{"formula": "a-SiO₂/O-Co(CO)₂* with 4.1 OH nm⁻², formed via O-H* + CoCp(CO)2 → O-Co(CO)₂* + CpH", "case": "reaction Co(CO)2* + H2 → CoH(CO)2* + H* (with that H on an atom that held the fragment), surface cell area 1.45 nm², p = 10 Pa", "xc": "transition-state theory on HSE06-D3(BJ)//r2SCAN+rVV10", "remark": "not checked against measurements; a higher saddle may lie on the way; a lower path may exist; one patch of a glass that a learned potential made; other bonds change too; the precursor's own reaction is doubtful; the product can fall back, so it assumes a further step that takes 1 s; the slab has a lower form; with estimated vibrations", "log10 of the net turnover frequency in s⁻¹ at 150 °C, neglecting competing reactions": -13.4, "log10 of the net turnover frequency in s⁻¹ at 250 °C, neglecting competing reactions": -12.8, "log10 of the net turnover frequency in s⁻¹ at 350 °C, neglecting competing reactions": -12.4, "log10 of the net turnover frequency in s⁻¹ at 450 °C, neglecting competing reactions": -12.1}
{"formula": "aminated monoclinic HfO₂(001) with 3.8 × 10¹⁴ cm⁻² bridging NH₂ and 3.8 × 10¹⁴ cm⁻² bridging OH", "case": "reaction HfCl4 → HfCl3* + Cl*, 1.06 nm² supercell", "xc": "r2SCAN+rVV10", "remark": "not checked against measurements; the slab has a lower form", "E(adsorbed products) − E(separated reactants) [eV]": -1.78}
{"formula": "clean W(110) surface", "case": "reaction Hf(NMe2)4 → C8H23HfN4* + H* (by C-H scission; Hf(NMe2)4 = tetrakis(dimethylamido)hafnium) at a full inhibitor layer of acetone (bound by acetone → C3H5O* + ½ H2; 4.7 per nm²), 1.48 nm² supercell", "xc": "r2SCAN+rVV10", "remark": "an unconfirmed saddle", "reacting C–H bond distance at the saddle point [Å]": 1.80, "reacting H–W bond distance at the saddle point [Å]": 2.04, "reacting C–W bond distance at the saddle point [Å]": 3.70}
{"formula": "bare TiN(100)", "case": "reaction [CH3O]* + Mo(CO)6 → [CH3O]Mo(CO)5* + CO at a full inhibitor layer of trimethoxy(phenyl)silane (bound by SiPh(OMe)3 → SiC8H11O2* + CH3O*; 1.1 per nm²), 1.78 nm² cell", "xc": "optB88-vdW//r2SCAN+rVV10", "remark": "not checked against measurements", "E(adsorbed products) − E(separated reactants) [eV]": 0.38}